Calculated properties

| Compound | System | Functional | Remark | log10(rate on TiN(100) / rate on SiO2) at 150 °C | log10(rate on TiN(100) / rate on SiO2) at 250 °C | log10(rate on TiN(100) / rate on SiO2) at 350 °C |
|---|---|---|---|---|---|---|
| bare TiN(100) versus amorphous SiO2 with 4.1 OH per nm² | initial uptake of bis(cyclopentadienyl)ruthenium after the inhibitor ethanol (100 Pa; a full layer wherever it stays), under 10 Pa of precursor | transition-state theory on optB88-vdW//r2SCAN+rVV10 (no better than guessing on published processes) | r2SCAN+rVV10 missed its lab check on sticking probabilities; first steps on ideal surfaces, not a film's selectivity; one patch of a glass that a learned potential made; the slab has a lower form; this approach missed its lab check on selectivity; uptake on TiN(100) may be too low | -21.8 | -18.4 | -16.1 |